First-principles data

| Formula | Functional | Entropy of activation at 298 K and 1 bar (singlet pathway, from separated reactants) [J/(mol K)] | Zero-point energy of the singlet transition state relative to the separated reactants [kJ mol⁻¹] |
|---|---|---|---|
| gas-phase reaction of Ni(CO)<sub>3</sub> with SiH<sub>2</sub>Cl<sub>2</sub> giving the oxidative-addition product Ni(SiH<sub>2</sub>Cl)Cl(CO)<sub>3</sub> | ωB97X-D3(BJ) | -170.3 | 4.8 |